Calculated properties

CHGNet 0.3.0 (machine-learned potential) gives the monoclinic In2O3(100) surface in #12 (t_film = 17.4 Å) a surface energy per unit area of 0.56 J m⁻².
PBEsol predicts that the (11-20) surface of Ga2PAs in P3m1 (7.8 Å film) has a surface energy per unit area of 0.66 J m⁻².